crystal  symmetry  method  E_form [eV atom⁻¹]
Be2 Pd2 Y1  P4/mmm  DFT (PBEsol)  -0.59
B1 Ba1 N2 Na1  Aem2  DFT (r2SCAN)  -1.02